| crystal | space group | case | theory | remark | result |
|---|---|---|---|---|---|
| Si2N2O | Cmc21 | +2.4% uniaxial strain along [100], other dimensions held | PBEsol | - | hole effective mass m_h* harmonically averaged over directions 1.681 m_0 |
| Ca2TiPbO6 | P4/mmm | - | PBEsol | doubtful | hole effective mass m_h* harmonically averaged over directions 0.519 m_0 |
| scandium aluminate (ScAlO3) | Cm | -2.4% uniaxial strain along [100] | PBEsol | doubtful | hole effective mass m_h* harmonically averaged over directions 1.556 m_0 |
| Ba2ScTaO6 | Amm2 | +1% uniaxial strain along [010] | PBEsol | - | hole effective mass m_h* harmonically averaged over directions 1.604 m_0 |
| Y2GeSiO7 | Cm | -0.5% biaxial strain in the (010) plane | r2SCAN | - | hole effective mass m_h* harmonically averaged over directions 3.106 m_0 |
| AgNa3O2 | R-3m | - | PBEsol | doubtful | hole effective mass m_h* harmonically averaged over directions 2.946 m_0 |
| Zn2SnSiO6 | R3 | - | PBE | - | hole effective mass m_h* harmonically averaged over directions 2.259 m_0 |
| Rb2PbSeSO6 | R-3m | on the lattice of Rb2CdSeSO6 | r2SCAN | - | hole effective mass m_h* harmonically averaged over directions 4.099 m_0 |
| PbSrTi2O6 | Fm-3m | - | revPBE | doubtful | hole effective mass m_h* harmonically averaged over directions 1.405 m_0 |
| PNbS4 | Cm | - | PBE+D3(BJ) | - | hole effective mass m_h* harmonically averaged over directions 0.656 m_0 |
| Ba2HgB2O6 | R-3m | at 5 GPa | PBE | doubtful | hole effective mass m_h* harmonically averaged over directions 1.349 m_0 |
| La2YScO6 | Pm | - | MS2 | doubtful | hole effective mass m_h* harmonically averaged over directions 2.638 m_0 |
| Cs2HgSe | Fm-3m | - | PBEsol | - | hole effective mass m_h* harmonically averaged over directions 0.874 m_0; Voigt–Reuss–Hill shear modulus 8.27 GPa; Young's modulus E in the Hill approximation 21.24 GPa; elastic stiffness c11 22.17 GPa; elastic stiffness c12 13.49 GPa |
| SnSi2C3 | I-4m2 | +1.2% biaxial strain in the (001) plane | PBEsol | - | hole effective mass m_h* harmonically averaged over directions 0.432 m_0; strain energy per atom 3.509 meV per atom; average in-plane normal stress (+ tensile, − compressive) 3.945 GPa |
| W2MoO9 | Cmmm | - | PBEsol | doubtful: the gap is so narrow that the bands may be inverted | hole effective mass m_h* harmonically averaged over directions 1.839 m_0 |
| SrSnS3 | R3m | - | GLLB-SC | - | hole effective mass m_h* harmonically averaged over directions 1.367 m_0 |